Computed values

Crystal & System & Theory & Remark & Result \\
\hline
reaction RuF* → Ru* + F* on Ru(0001) precovered with 9.8 NH per nm² & 1.02 nm² cell & harmonic transition-state theory on RPBE//rev-vdW-DF2 & the barrier may be too high, as the path starts above the reactants' lowest state & base-10 logarithm of the forward reaction rate constant in s⁻¹ at 200 °C -6.2; base-10 logarithm of the forward reaction rate constant in s⁻¹ at 300 °C -2.9; base-10 logarithm of the forward reaction rate constant in s⁻¹ at 400 °C -0.6 \\
surface reaction MoO₂(CH₃)F* + H* ⟶ MoO₂F* + CH₄* on the Mo(110) slab & - & harmonic transition-state theory on rev-vdW-DF2 & this method missed its lab check on barriers; the saddle is only one stage's, and another may be higher; DFT didn't follow the whole path & log10 of the site-normalized forward rate constant in s⁻¹ at unit coverages, 200 °C 5.5; log10 of the site-normalized forward rate constant in s⁻¹ at unit coverages, 300 °C 7.0; log10 of the site-normalized forward rate constant in s⁻¹ at unit coverages, 400 °C 8.0; log10 of the site-normalized backward rate constant in s⁻¹ at unit coverages, 300 °C 5.7 \\